Simulation summary

compound & space group & case & functional & remark & result \\
\hline
oxygen–cesium neutral-atom pair in isolation & - & lowest electronic state found, head-on collision, vs. center-of-mass energy & scalar-relativistic ωB97M-V & not checked against measurements & distance of closest approach (at 1 eV) 1.576 Å; distance of closest approach (at 3 eV) 1.495 Å; distance of closest approach (at 10 eV) 1.342 Å; distance of closest approach (at 30 eV) 1.160 Å; distance of closest approach (at 100 eV) 0.934 Å; distance of closest approach (at 300 eV) 0.703 Å \\
reaction Al(CH3CH(CH2)CH3)2(Me-amd)* → Al(CH3CH(CH2)CH3)2* + Me-amd* on Al-terminated θ-CuAl2(001) & - & Me-amd: N,N'-dimethylacetamidinate & harmonic transition-state theory on rev-vdW-DF2 & this method missed its lab check on barriers; the path may rise further; only an estimate, as no saddle converged & log10 of the forward rate constant in s⁻¹ (200 °C) 3.0; log10 of the forward rate constant in s⁻¹ (300 °C) 4.7; log10 of the forward rate constant in s⁻¹ (400 °C) 6.0; log10 of the backward rate constant in s⁻¹ (300 °C, per site at unit coverages) 3.5; log10 of the reaction probability per collision from the gas (300 °C) -0.9 \\
gas-phase reaction HfI4 + Si(NH2)(OSiH3)3 → Hf(NH2)I3 + SiI(OSiH3)3 & - & second reactant: a molecular model of an amino group on oxide; surface modeled: silicon oxynitride & transition-state theory with Eckart tunneling on PBE0-D3(BJ)//ωB97X-D3(BJ) & not checked against measurements; the pair has a much lower bound form, so the molecule may stay on the site instead; another of the model's groups binds in the highest saddle, which may lie too low & log10 of the rate constant in cm³ molecule⁻¹ s⁻¹ (100 °C, high-pressure limit) -20.8; log10 of the rate constant in cm³ molecule⁻¹ s⁻¹ (200 °C, high-pressure limit) -20.2; log10 of the rate constant in cm³ molecule⁻¹ s⁻¹ (300 °C, high-pressure limit) -19.7; log10 of the rate constant in cm³ molecule⁻¹ s⁻¹ (400 °C, high-pressure limit) -19.4 \\
reduced-density amorphous InGaZnO4 (ρ = 4.75 g cm⁻³) & - & O atom (neighbours Ga at 1.78 Å (which has 4 O), Zn at 2.03 Å (4 O), In at 2.07 Å (4 O)), defect-free quenched configuration #3, spectral broadening 1 eV, measured ZnO peak used as the energy calibration standard & r²SCAN with half a core hole & such values missed their lab check; a learned potential made the glass & onset of the O K-edge absorption (where the cross-section reaches 0.25 Mb) 531.79 eV; centroid of the O K-edge absorption (over 528 to 548 eV) 539.01 eV; peak energy of the O K-edge absorption (1st of 4 peaks) 533.7 eV; peak energy of the O K-edge absorption (2nd of 4 peaks) 536.1 eV; peak energy of the O K-edge absorption (3rd of 4 peaks) 537.5 eV; peak energy of the O K-edge absorption (4th of 4 peaks) 544.2 eV \\
ion-pair production in the gas phase (e + NbOBr2 → NbOBr⁺ + Br⁻ + e) & - & - & B2GP-PLYP-D3(BJ)//ωB97X-D3(BJ) & not checked against measurements & thermochemical threshold energy at 0 K 8.74 eV \\
hydroxylated α-cristobalite SiO2(101) (single silanols, 4.9 OH/nm²) & - & S atom (in C2H7HfO2S; bonded to H and Hf; accepting an H bond from O) of the adsorbed product of the step O-Hf(OMe)3* + H2S → O-Hf(OMe)2(SH)* + MeOH (earlier: Hf(OMe)4 monomer binds at O-H and loses OMe as MeOH), coverage 0.61 × 10¹⁴ cm⁻² & r²SCAN+rVV10 & the product may have lower forms & bond length S-H 1.34 Å; bond length S-Hf 2.51 Å; hydrogen-bond length from H to its acceptor (accepted from O) 2.49 Å; height above the adsorbate-free surface's top heavy atom 2.2 Å \\
(001) face of silicon (2×1 structure, rest of the surface covered with H) & - & band of the antisymmetric Ge-H stretch of GeH3 bonded to Ge (mixed with the antisymmetric Ge-H stretch of GeH3 bonded to Si; 2 modes per cell) at the reacting site after the step Ge2H6(g) → GeH3* + GeH3* (at neighbouring atoms of two dimers in one row (bare Si and bare Ge)), 2.4 nm² per periodic cell & rev-vdW-DF2 & the product may have lower forms & mean length of the stretching bonds 1.542 Å \\
an N vacancy near the interface of Si3N4 on Si(001) & - & 1.6 Å into the amorphous Si3N4 from interface 2, at a site bonded to 3 Si & TASK & one site in one model; shallow levels aren't counted & stable charge across the gap of Si 1 e \\
gas-phase dissociative ionization e⁻ + AlMe2(SiH3) → AlMe2⁺ + SiH3 + 2 e⁻ & - & - & CCSD(T)//ωB97X-D3(BJ) & not checked against measurements & thermochemical threshold energy at 0 K 9.21 eV \\
hydrolysis of the Si–Ge bond in the SiGe cluster model Si(GeH3)3-GeH3 by H2O in aqueous solution & - & 3 additional explicit water molecules, pure water, direct pathway without an adduct & PBE0-D3(BJ)/SMD//B3LYP-D4 & this method missed its lab check; the change with temperature is unreliable; rough, as its top isn't a saddle; ωB97M-V's barriers for Ge and SiGe are far above those from measured etch rates & log10 of the Eyring rate per bond in s⁻¹ (80 °C, in pure water) -9.8; log10 of the Eyring rate per bond in s⁻¹ (160 °C, in pure water) -6.9 \\
Rh & Fm-3m & interstitial O, most stable site, O next to 4 Rh & DFT-r2SCAN & rough, from a coarse k-mesh & relaxation volume 12.1 Å³ \\
amorphous phase of In-Ga-Zn-O with 1:2:1 cation stoichiometry & - & O atom (bonded to 1 In, 2 Ga and 1 Zn; 2.85 Å from the defect) at interstitial H (charge -1; as a hydroxyl; nearest metals Ga at 2.4 Å, Zn at 2.5 Å, Zn at 2.5 Å, In at 2.6 Å and Ga at 2.8 Å) & LAK on r²SCAN geometries & such values missed their lab check; a learned potential made the glass; metals trap two of the electrons, and in HSE06 such forms are almost never as stable as charge +1; the sign means little, as η is near 1 & quadrupole coupling C_Q of ¹⁷O 3.48 MHz \\
C & Fd-3m, #227 & silicon-vacancy complex (Si_C–V_C), charge -2, atom: Si with 6 C at 1.95 to 1.96 Å, part of the defect & r²SCAN ΔSCF & such values missed their lab check; the frozen core may make Si's shifts 10 to 20% too large & core-level Si 2p binding-energy shift (relative to Si on C's site at charge 0) -1.88 eV; initial-state part of the Si 2p shift (relative to Si on C's site at charge 0) -1.56 eV; final-state (screening) part of the Si 2p shift (relative to Si on C's site at charge 0) -0.32 eV \\
O interstitial in amorphous In-Ga-Zn-O (In:Ga:Zn = 3:2:1) & - & charge -2, as an oxide ion, with O bonded to Ga at 1.84 Å, Zn at 1.90 Å, In at 2.04 Å & DFT-r2SCAN & a learned potential made the glass & highest harmonic wavenumber of the defect's atoms, with the host held 667 cm-1; Bader charge of that O -1.28 e \\
amorphous In-Ga-Zn oxide (In:Ga:Zn = 5:1:6) & - & H atom (neighbours Ga at 1.64 Å (which has 3 O), Zn at 1.86 Å (3 O); nearest O at 2.75 and 2.87 Å) at an O vacancy holding one H (charge +1; as H on metal; the missing O was bonded to 1 In, 1 Ga and 1 Zn; nearest metals Ga at 1.8 Å, Zn at 2.0 Å, In at 2.5 Å, Zn at 3.3 Å and In at 3.8 Å) & LAK on r²SCAN geometries & such values missed their lab check, which had only other elements; a learned potential made the glass & quadrupole coupling C_Q of ²H 0.064 MHz; field-gradient asymmetry η 0.40 \\
B2 PdCu & - & - & PBEsol + Boltzmann transport with electron-phonon scattering & the same calculation in r2SCAN missed its lab check on Hall coefficients for a constant mean free path; the functionals disagree on the Hall coefficient's sign & ordinary weak-field Hall coefficient at 295 K (negative if electron-like) 0.132 ×10⁻¹⁰ m³/C; phonon-limited Hall mobility at 295 K 3.0 cm²/(V s) \\
amorphous Ga-Zn oxide (Ga:Zn = 1:2) & - & O atom (bonded to 1 Ga and 3 Zn; 2.85 Å from the defect) at an O vacancy holding one H (charge +1; as H on metal; the missing O was bonded to 2 Ga and 1 Zn; nearest metals Ga at 1.8 Å, Zn at 1.9 Å, Zn at 2.5 Å, Ga at 3.2 Å and Zn at 3.6 Å) & DFT-r2SCAN & such values missed their lab check; a learned potential made the glass; includes a lasting rearrangement of the glass & quadrupole coupling C_Q of ¹⁷O 1.69 MHz; field-gradient asymmetry η 0.71 \\
the Si adatom on Pd/Si-terminated Fe2P-type Pd2Si(0001) & - & ideal cut, lowest-energy termination & DFT-r2SCAN & not checked against measurements; the crystal distorts easily, so it may depend on the cell & magnitude of the saddle's imaginary frequency 3.0 THz \\
CoCp(CO)2 adsorbed on a free monolayer of MoS2 & - & 0.72 intact molecules per nm² & r²SCAN+rVV10 & - & deformation energy of the surface 0.00 eV; deformation energy of the adsorbate 0.00 eV; interaction energy of the deformed adsorbate and surface -0.53 eV; nonlocal dispersion term of the adsorption energy -0.40 eV \\
TiN(001)/amorphous ZrO2/TiN(001) with an excess of 5.2 O atoms nm⁻² & - & model's 32 Zr atoms bonded to seven O in the amorphous ZrO2 in a stack & PBEsol on r²SCAN geometries & atoms' shifts narrowly missed their lab check; one small model of the interface; the shift's zero is unsure by a few tenths of an eV & mean initial-state Zr 3d binding-energy shift (relative to the mean line 3 to 5.5 Å from the metal in the amorphous ZrO2) 0.04 eV; lowest initial-state Zr 3d binding-energy shift (relative to the mean line 3 to 5.5 Å from the metal in the amorphous ZrO2) -0.37 eV; highest initial-state Zr 3d binding-energy shift (relative to the mean line 3 to 5.5 Å from the metal in the amorphous ZrO2) 0.78 eV \\
Rh2Si & Pnma, #62 & silicon interstitial (Si_i) & r²SCAN + transition-state theory with r²SCAN vibrations & this method missed its lab check on diffusion in compounds & log10 of the defect's own diffusion coefficient in cm²/s at 300 °C (along b) -6.6 \\
pristine α-Al2O3(0001) & - & F atom (bonded to B, and to Al of the surface) of intact adsorbed BF3, coverage 0.73 × 10¹⁴ cm⁻² & HSE06 ΔSCF on r²SCAN+rVV10 geometries & not checked against measurements; partly dissociated, with a bond stretched by over 18% & core-level F 1s binding-energy shift (relative to F bonded to B in gaseous BF3) -2.92 eV \\
β-Si3N4(0001), surface coverage 6.0 OH nm⁻² and 6.0 NH nm⁻² & - & reaction O-H* + HfCl4 → O-HfCl3* + HCl (first ligand exchange), in-plane supercell area 1.50 nm² & transition-state theory on r²SCAN+rVV10 & this method missed its lab check on barriers; a lower path may exist; the products lie above the transition state & log10 of the rate constant of crossing the barrier in s⁻¹ (from the adsorbed state, 400 °C) 3.7 \\
amorphous In-Ga-Zn oxide (In:Ga:Zn = 1:4:1) & - & Ga atom (bonded to 4 O; 2.39 Å from the defect) at interstitial H (charge -1; as a hydroxyl; nearest metals Ga at 2.4 Å, Zn at 2.5 Å, Zn at 2.5 Å, Ga at 2.8 Å and In at 3.0 Å) & HSE06 on r²SCAN geometries & such values missed their lab check; a learned potential made the glass; it may ionize in a larger cell; metals trap two of the electrons, and in HSE06 such forms are almost never as stable as charge +1 & quadrupole coupling C_Q of ⁷¹Ga 12.5 MHz \\
Ta adatom on a free-standing 1T-SnS2 monolayer with a nearest-neighbour S divacancy across the layer, one vacancy in the top and one in the bottom face & - & - & HSE06+rVV10 on r²SCAN+rVV10 geometries & not checked against measurements; a trap on the path costs more to leave & barrier to pass through the sheet from where it lands 1.07 eV \\
bixbyite Y2O3 & - & oxygen divacancy (V_O–V_O), charge -1, spin 1/2, about C2 symmetry, nucleus: O with 4 Y at 2.24 to 2.29 Å, 4.29 Å from the atom with the most spin, mean of 2 alike & DFT-HSE06 & - & isotropic ¹⁷O hyperfine coupling a -8.74 MHz; axial ¹⁷O hyperfine coupling b (A∥ = a + 2b) -1.60 MHz; quadrupole coupling eQVzz/h of ¹⁷O -0.81 MHz; field-gradient asymmetry η 0.53; net spin on the atom (in its Voronoi cell) 0.034 electrons; net s spin on the atom (in its PAW sphere) 0.001 electrons \\
fluorosilicate glass (SiOF) with 7 atomic percent fluorine (model composition Si36F8O68) & - & reaction Si-F + NH3 → Si-NH2 + HF of one molecule with one Si-F bond, 3 typical bonds, averaged & PBE0-D3(BJ) on r²SCAN+rVV10 geometries & the same calculation in r2SCAN+rVV10 missed its lab check on reaction energies; the glass is a bond-switching model & reaction energy (from the free gas and the empty glass, with the by-product removed to the gas, negative if favourable) 0.68 eV \\
GaF3(01-12) slab at its fivefold-coordinated site & - & reaction Ga* + F* + Si(CH3)3(OCH3)(g) → Ga(OCH3)* + SiF(CH3)3(g) at a top Ga atom (originally bonded to 5 F), 2.01 nm² slab cell & r²SCAN+rVV10 & not checked against measurements & reaction energy of the ligand's uptake -0.77 eV \\
gas-phase ion-pair formation e⁻ + InMe2(vinyl) → InMe(vinyl)⁺ + CH3⁻ + e⁻ & - & - & PBE0-D3(BJ)//ωB97X-D3(BJ) & not checked against measurements & thermochemical threshold energy at 0 K 8.57 eV \\
SrTiO3 perovskite (2 Ga_Ti + 1 O vacancy per 4 f.u.) & - & lowest arrangement found, stress-free, space group Amm2, pseudocubic axes a ≤ b ≤ c, single domain at 0 K and fixed strain & r²SCAN+rVV10 with PBEsol's Born charges and ε∞ & this method missed its lab check; omits the quantum motion that keeps real SrTiO3 non-polar & permittivity between fields of ±1 MV/cm (along b) 71.6; polarization induced by 1 MV/cm (along b) 6.25 μC/cm²; energy density stored at 1 MV/cm (along b) 2.96 J/cm³ \\
gas-phase dissociative ionization e⁻ + InH3(PMe3) → InH2(PMe3)⁺ + H + 2 e⁻ & - & - & B2GP-PLYP-D3(BJ)//ωB97X-D3(BJ) & not checked against measurements & thermochemical threshold energy at 0 K 8.23 eV \\
paired Si_Hf and V_O at the 180° DW on (010) in o-HfO2 (Pca2_1) & - & Pbca-type DW (tetragonal-mode reversal, no polar-layer shift), charge state 0, complex at (0, 0, 0) and (0.25, -0.25, -0.25) of the nonpolar parent, 3-coordinate O site, 53 Å² of DW per complex, DW migration with O crossing the cation plane & LDA on r²SCAN+rVV10 geometries & not checked against measurements & barrier for the same area of wall without the defect 0.840 eV \\